1. As_2O≡Ga• centre near the interface of Al2O3 on cation-terminated In0.5Ga0.5As(001), 0.5 Å into the In0.5Ga0.5As from interface 2, the lower cation-terminated (001) face of In0.5Ga0.5As against Al2O3, total charge 0, reaction: Ga-H + H2O → Ga-OH + H2: RPBE (remark: one path at one site in one model; an end point may not be fully relaxed; more than one step, with one saddle converged; the path dips below its end; the products have a lower arrangement; not checked against measurements) reverse activation energy 0.39 eV
2. O vacancy near the SiO2/Si0.75Ge0.25(001) interface, Si0.75Ge0.25 coherently strained to Si, 2.0 Å into the amorphous SiO2 from interface 1, total charge 0, reaction: Si-Si + H2 → Si-H + H-Si: r2SCAN (remark: one path at one site in one model; may include a change elsewhere in the stack; not checked against measurements) reverse activation energy 2.36 eV
3. near-interfacial dangling bond on a C atom that replaces a top-layer Si and bonds to three other C atoms in SiO2-covered polar-face 4H-SiC (model 4), 0.9 Å into the 4H-SiC from interface 1, the Si face, (0001), of 4H-SiC against SiO2, total charge +1, reaction: C-H + H in a bond of the channel → bare C + H2: HSE06 (remark: one path at one site in one model; the bonds that change differ from those named; this method missed its lab check) reverse activation energy 0.84 eV
4. α-cristobalite SiO2(101) with 4.9 Q3 silanols (single Si-OH) per nm², reaction O-H* + Hf(NEtMe)4 → O-Hf(NEtMe)3* + HNEtMe (first ligand exchange), 1.63 nm² cell: HSE06-D3(BJ)//r²SCAN+rVV10 (remark: r2SCAN+rVV10 missed its lab check on barriers; a barrierless path may exist; a lower path may exist; other bonds change too) energy barrier of the reverse surface reaction, from adsorbed products 1.70 eV, overall reaction barrier, maximum energy rise from any state to a subsequent state, including product desorption 0.30 eV